DFT results

We ran MS1 on Sc2InYN4 (R-3m) and found that its E_f is -1.34 eV/atom.
When Tl₃TaTe₄ (I4̄3m) is calculated with SOGGA11, the E_f is -0.44 eV/atom.
When Y₄MoAl₃ (I4/mmm) is calculated with OFR2, the E_f is -0.25 eV/atom.
We ran HSE06 on CaMgHgF6 (Imm2) (remark: doubtful: it includes the strain energy of another functional's geometry) and found that its E_f is -2.99 eV/atom.
When V₂TaWGe₈ (P1̄) is calculated with LDA (remark: doubtful: it includes the strain energy of another functional's geometry), the E_f is -0.18 eV/atom.
We ran r2SCAN on Ca₂HfTaN₄ (P2/m) and found that its E_f is -1.63 eV/atom.
We ran PET-OMAD-S (machine-learned potential) on ordered W₀.₅Mo₀.₅Pd₂ (P4/mmm) and found that its E_f is -0.09 eV/atom.
When ordered NbZr₀.₅Ti₀.₅N₂ (P3m1) is calculated with WC (remark: doubtful: it includes the strain energy of another functional's geometry), the E_f is -1.57 eV/atom.
We ran PET-OMat-S (machine-learned potential) on TiRuAl2 (F-43m) and found that its E_f is -0.56 eV/atom.
We ran r2SCAN on Ba₂MgSe₂Cl₂ (I4/mmm) and found that its E_f is -2.26 eV/atom.
We ran SG4 on Ag₂CuSn (Amm2) and found that its E_f is 0.12 eV/atom.
We ran r2SCAN on KO₈ (I4mm) and found that its E_f is -0.21 eV/atom.
When NaTaAs₂ (I4̄2d) is calculated with rSCAN, the E_f is -0.24 eV/atom.
When ZrTaSn₂S₄Se₄ (C2/m) is calculated with r2SCAN+rVV10, the E_f is -0.91 eV/atom.
When TiIrPtCo (Pmmm) is calculated with PBEsol, the E_f is -0.67 eV/atom.
We ran HSE06 on Ca₃CuAl₃Ge₂ (P6̄2m) (remark: doubtful: it includes the strain energy of another functional's geometry) and found that its E_f is -0.48 eV/atom.
When CaMg₂AsP (P3̄m1) (2/2 SL) is calculated with r2SCAN, the E_f is -1.14 eV/atom.
When Cu2InAuSn2 (P-4m2) is calculated with BEEF-vdW, the E_f is 0.00 eV/atom.
When Ca2SnGeSe4 (P2/m) is calculated with MACE-MPA-0 (machine-learned potential), the E_f is -1.12 eV/atom.
When La₂NiGaC (P4/mmm) is calculated with r2SCAN, the E_f is -0.40 eV/atom.
We ran r2SCAN on Ag₂Sb₂O₇ (C2/m) and found that its E_f is -0.81 eV/atom.
When Ta₄CrRu₃N₄ (I4mm) is calculated with PBEsol, the E_f is -0.71 eV/atom.
When Al5AsSb4 (R3m) is calculated with LDA (remark: doubtful: it includes the strain energy of another functional's geometry), the E_f is -0.17 eV/atom.
We ran HSE06 on Ga3InP3Sb (Amm2) and found that its E_f is -0.37 eV/atom.
We ran vdW-DF-cx on TaGeP (P4/nmm) (remark: doubtful: it includes the strain energy of another functional's geometry) and found that its E_f is -0.48 eV/atom.
When HfPt₂Ga (P6₃/mmc) is calculated with PET-MAD-S 1.6 (machine-learned potential), the E_f is -1.08 eV/atom.
We ran SOGGA on ordered In₀.₅Al₁.₅O₃ (Cm) and found that its E_f is -2.61 eV/atom.
We ran MACE-MPA-0 (machine-learned potential) on ordered Ga₀.₄Al₀.₆N (R3m) and found that its E_f is -1.08 eV/atom.
When Li₃AgCl₄ (I4̄2m) is calculated with MACE-MPA-0 (machine-learned potential), the E_f is -1.59 eV/atom.
We ran PBEsol on ordered CsCuClI₀.₅Br₀.₅ (Amm2) and found that its E_f is -1.17 eV/atom.
We ran r2SCAN on ordered Cd₀.₂₅Hg₀.₅Zn₀.₂₅S₀.₇₅Se₀.₂₅ (Pm) and found that its E_f is -0.54 eV/atom.
We ran LDA on RuPtAl2 (Pmmm) and found that its E_f is -0.91 eV/atom.